When trigonal GdHBrCl [P-3m1, trigonal] is calculated with r2SCAN+rVV10 shifted to the HSE06 gap, the static refractive index n(0) is 1.98, the electronic dielectric constant is 3.93, the n(589 nm) is 2.02, the zero-frequency electronic birefringence Δn(0) is 0.087, the birefringence at 589 nm is 0.097 and the V_d is 34.